Computed values

* TaPt2Se5Te [Cm, no. 8], substitutional antimony impurity at the tellurium site (Sb(Te)), 1 in 6: SG4 (remark: doubtful: the cells may differ in a second way, such as a distortion that only some of them made, so their differences needn't come from the stated change) density of states within about 0.4 eV of the Fermi level 0.261 states/eV per atom
* Mg8Pd2Sn3 [Cmmm, no. 65]: PBEsol density of states within about 0.4 eV of the Fermi level 0.326 states/eV per atom
* Co6Hf2ZrSi6 [C2/m, no. 12], neutral hafnium vacancy (V(Hf)), 30-atom cell: PBEsol density of states within about 0.4 eV of the Fermi level 0.535 states/eV per atom
* ZnCo5Al3Si6 [C2/m, no. 12], middle pair: r2SCAN density of states within about 0.4 eV of the Fermi level 0.225 states/eV per atom